Computed values

## Rh(acac)(cod) + CH3CH2I → Rh(C2H5)(acac)(cod)I (gas phase, oxidative addition), acac: acetylacetonate, cod: 1,5-cyclooctadiene
ωB97X-D3(BJ) results
C–I distance in the product (broken bond): 3.20 Å
product Mayer bond order for the broken carbon–iodine bond: 0.00
new Rh–C bond length in the product: 2.04 Å
Mayer's bond order for the new rhodium-carbon bond in the reaction product: 0.98
new Rh–I bond length in the product: 2.63 Å
Mayer's bond order for the new rhodium-iodine bond in the reaction product: 0.98

## the reactant complex of the gas-phase oxidative addition Ru(CH2CHCH2)2 + CH3CH2I → Ru(CH2CHCH2)2(C2H5)I, singlet
ωB97X-D3(BJ) results
d(C–I) for the bond broken by the reaction: 2.13 Å
Mayer bond order of the C–I bond broken in the reaction: 1.00
Ru-C internuclear distance for the bond formed in going from reactants to products: 3.83 Å
bond order (Mayer) of the Ru–C bond formed on going from reactants to products: 0.00
Ru-I internuclear distance for the bond formed in going from reactants to products: 2.66 Å
bond order (Mayer) of the Ru–I bond formed on going from reactants to products: 0.51